Within PET-OMAD-S (machine-learned potential), Ag3Bi3AuSb [Pmm2] is found to have an E_form of 0.07 eV per atom.

Within GGA-PBE, Co2HoAs2 [P4/nmm] is found to have an E_form of -0.71 eV per atom.

Ir3Ce [R-3m] was studied in PET-OMat-S (machine-learned potential), where its E_form equals -0.61 eV per atom.

Within optB88-vdW, Al2B4N5As [P3m1] (remark: doubtful: it includes the strain energy of another functional's geometry) is found to have an E_form of -0.86 eV per atom.

Within PBE+D3(BJ), NbWS3Te [P3m1] is found to have an E_form of -0.82 eV per atom.

Within revPBE, Hf2ZrTiN4 [P2/m] (remark: doubtful: it includes the strain energy of another functional's geometry) is found to have an E_form of -1.51 eV per atom.

In3Ir [P42/mnm] was studied in DFT-LDA, where its E_form equals -0.20 eV per atom.

Within SevenNet-l3i5 (machine-learned potential), Heusler SnNi2Mg is found to have an E_form of -0.29 eV per atom.

Within r²SCAN, Ga3In2Sc3 [P-6m2] (remark: doubtful: it includes the strain energy of another functional's geometry) is found to have an E_form of -0.33 eV per atom.

ZrTiN2 [P4/mmm] was studied in GGA-PBE, where its E_form equals -1.68 eV per atom.

Zn2As2O7 [C2/m] was studied in GGA-PBE, where its E_form equals -1.21 eV per atom.

ordered GeS0.5Se0.5 [R-3m] was studied in LAK (remark: doubtful: it includes the strain energy of another functional's geometry), where its E_form equals 0.00 eV per atom.

WHfO5 [I4mm] was studied in LAK (remark: doubtful: it includes the strain energy of another functional's geometry), where its E_form equals -2.87 eV per atom.

TiMoTe4 [P2/m] was studied in SevenNet-0 (machine-learned potential) (remark: doubtful: it includes the strain energy of another functional's geometry), where its E_form equals -0.51 eV per atom.

Within GGA-PBEsol, Sr2HfTiO6 [I4/m] (remark: doubtful: it includes the strain energy of another functional's geometry) is found to have an E_form of -3.31 eV per atom.

Al5GaN6 [R3] was studied in GGA-PBEsol, where its E_form equals -1.29 eV per atom.

Within PET-MAD-S 1.6 (machine-learned potential), 2H-WSe2 (remark: doubtful: it includes the strain energy of another functional's geometry) is found to have an E_form of -0.61 eV per atom. Measurements on WSe2 (P63/mmc) find a formation enthalpy of -185.5 kJ/mol (powder, 298.15 K, fluorine combustion calorimetry).

Within GGA-PBEsol, CoCu [Imma] is found to have an E_form of 0.16 eV per atom.

ordered SnS1.4Se0.6 [P3m1] was studied in PBE+D3(BJ), where its E_form equals -0.48 eV per atom.

MnMo [Cmmm] was studied in LAK (remark: doubtful: it includes the strain energy of another functional's geometry), where its E_form equals 0.40 eV per atom.

Within LAK, Pb3S2Se [I4/mmm] is found to have an E_form of -0.73 eV per atom.

KCaZrTaO6 [F-43m] was studied in AM05, where its E_form equals -3.09 eV per atom.

TiNbSr2O6 [P4/mmm] was studied in r²SCAN (remark: doubtful: it includes the strain energy of another functional's geometry), where its E_form equals -3.34 eV per atom.

Within DFT-LDA, In4C2Ge [R3m] is found to have an E_form of 0.88 eV per atom.

Within r²SCAN, La2ScAlO6 [C2/m] is found to have an E_form of -3.77 eV per atom.

Sn2TiS3Se3 [P3m1] was studied in DFT-LDA, where its E_form equals -0.68 eV per atom.

SnZrSrBaO6 [F-43m] was studied in LAK, where its E_form equals -3.12 eV per atom.

ZrSi3O8 [Cmmm] was studied in DFT-LDA, where its E_form equals -3.10 eV per atom.

BaCd2Sb2 [P-3m1] was studied in PBE+D3(BJ), where its E_form equals -0.52 eV per atom.

Within GGA-PBEsol, AlIr3 [Pm-3m] is found to have an E_form of -0.31 eV per atom.

VSnS4 [C2/m] was studied in r²SCAN (remark: doubtful: it includes the strain energy of another functional's geometry), where its E_form equals -0.66 eV per atom.

Within r²SCAN+rVV10, YSc3GaN5 [R3m] (remark: doubtful: it includes the strain energy of another functional's geometry) is found to have an E_form of -1.79 eV per atom.